DFT results

[optB88-vdW] Ti2TaAl3 in Cmmm (remark: doubtful: it includes the strain energy of another functional's geometry): ΔEf = -0.34 eV atom⁻¹
[AM05] FePdNi in C2/m (remark: doubtful: it includes the strain energy of another functional's geometry): ΔEf = -0.02 eV atom⁻¹